[transition-state theory on rev-vdW-DF2//r2SCAN+rVV10] clean Cu(111) surface, reaction [C5HF6O2]* + Hf(NMe2)4 → NMe2* + [C5HF6O2]Hf(NMe2)3* (Hf(NMe2)4 = tetrakis(dimethylamido)hafnium) at a full inhibitor layer of hexafluoroacetylacetone (enol) (bound by Hhfac → C5HO2F6* + ½ H2; 2.7 per nm²), less one molecule per cell,, 1.48 nm² slab cell, gas phase at 10 Pa (remark: not checked against measurements; the product can fall back, so it assumes a further step that takes 1 s; with estimated vibrations): log10(net TOF / s⁻¹) at 150 °C, without competing reactions = -9.7, log10(net TOF / s⁻¹) at 250 °C, without competing reactions = -11.4, log10(net TOF / s⁻¹) at 350 °C, without competing reactions = -12.5
[transition-state theory on r2SCAN+rVV10] amorphous HfO₂ with 6.7 OH/nm², reaction [I]* + HfCp(NMe2)3 → NMe2* + [I]Hf(C5H5)(NMe2)2 (HfCp(NMe2)3 = (cyclopentadienyl)tris(dimethylamido)hafnium) at a full inhibitor layer of iodoethane (bound by EtI → C2H5* + I*; 1.7 per nm²), less one molecule per cell,, 1.19 nm² slab cell, gas phase at 10 Pa (remark: not checked against measurements; in the adsorbed product the ligand only bridges to the surface; one patch of a glass that a learned potential made; other bonds change too; with estimated vibrations): log10(net TOF / s⁻¹) at 150 °C, without competing reactions = -8.2, log10(net TOF / s⁻¹) at 250 °C, without competing reactions = -7.1, log10(net TOF / s⁻¹) at 350 °C, without competing reactions = -6.5
[transition-state theory on rev-vdW-DF2//r2SCAN+rVV10] clean W(110) surface, reaction MoOCl4 → MoOCl3* + Cl* at a full inhibitor layer of butylphosphonic acid (bound by BuPO3H2 → PC4H10O3* + ½ H2; 5.4 per nm²), 1.48 nm² slab cell, gas phase at 10 Pa (remark: not checked against measurements; each molecule is taken to wait as the bound ion; from a constrained structure, not a true saddle; includes a rearrangement of the surface; the adsorbed precursor is ionized, so this holds only at about one per cell; the inhibitors move aside, over an unknown barrier; the product can fall back, so it assumes a further step that takes 1 s; the top may be a constrained point on the way into the layer; with estimated vibrations): log10(net TOF / s⁻¹) at 250 °C, without competing reactions = -10.6, log10(net TOF / s⁻¹) at 400 °C, without competing reactions = -8.6, log10(net TOF / s⁻¹) at 550 °C, without competing reactions = -8.7
[transition-state theory on r2SCAN+rVV10] clean (001) surface of C54-TiSi₂, reaction [C6H6N]* + Hf(NMe2)4 → NMe2* + [C6H6N]Hf(NMe2)3 (Hf(NMe2)4 = tetrakis(dimethylamido)hafnium) at a full inhibitor layer of aniline (bound by aniline → C6H6N* + H*; 4.5 per nm²), 1.57 nm² slab cell, gas phase at 10 Pa (remark: not checked against measurements; a surface atom is drawn up, over an unknown barrier; an inhibitor lifts off the surface, over an unknown barrier; from a constrained structure, not a true saddle; the final products' energy is unknown; the slab has a lower form; with estimated vibrations): log10(net TOF / s⁻¹) at 150 °C, without competing reactions = -49.3, log10(net TOF / s⁻¹) at 250 °C, without competing reactions = -41.3, log10(net TOF / s⁻¹) at 350 °C, without competing reactions = -35.8